At the PBEsol level, the band of the Mo-O stretch of O bonded to Mo (one mode per cell) at the reacting site before the step O-MoOCl3* + H2S → O-MoOCl2(SH)* + HCl (earlier: MoOCl4 binds at O-H and loses Cl as HCl) on (101) surface of α-cristobalite SiO<sub>2</sub> with 4.9 Q³ silanols/nm² (1.6 nm² per periodic cell) (remark: not checked against measurements; rough, from few k-points) shows an IR intensity per cell summed over both in-plane directions of 78 km/mol.